low quartz (silica), N_{O}-F_{i} pair, charge +1, spin 1/2, about C1 symmetry, nucleus: O with 2 Si at 1.59 to 1.63 Å, 2.64 Å from the atom with the most spin by r2SCAN on HSE06 geometries => ¹⁷O NQCC -5.01 MHz, N↑ − N↓ in the atom's Voronoi cell 0.015 electrons
monoclinic hafnium oxide, Cr_{Hf}, charge 0, spin 1, about C1 symmetry, nucleus: O with 1 Cr at 1.81 Å and 2 Hf at 2.21 to 2.23 Å, 1.81 Å from the atom with the most spin by r2SCAN on HSE06 geometries (remark: the sign means little, as η is near 1) => ¹⁷O NQCC -3.00 MHz
monoclinic zirconia, V_{O}, charge -1, spin 1/2, on the O site with 4 Zr at a mean 2.21 Å, about C1 symmetry, nucleus: O with 3 Zr at 2.02 to 2.11 Å, 2.1 Å from the atom with the most spin by r2SCAN on HSE06 geometries => ¹⁷O NQCC 0.49 MHz, N↑ − N↓ in the atom's Voronoi cell 0.040 electrons
α-alumina, Fe_{Al}, charge -1, spin 2, about C1 symmetry, nucleus: O with 3 Al at 1.81 to 1.93 Å and 1 Fe at 2.14 Å, 2.14 Å from the atom with the most spin, mean of 3 alike by r2SCAN on HSE06 geometries => ¹⁷O NQCC 2.37 MHz, N↑ − N↓ in the atom's Voronoi cell 0.052 electrons
monoclinic IGZO (P2/m), Sn_{Ga}-V_{Ga} pair, Ga and Zn ordered in rows, charge -1, spin 1/2, about C1 symmetry, nucleus: O with 3 In at 2.09 to 2.11 Å, 3.17 Å from the atom with the most spin by r2SCAN on HSE06 geometries (remark: this charge is never the stable one) => ¹⁷O NQCC 2.62 MHz, N↑ − N↓ in the atom's Voronoi cell 0.056 electrons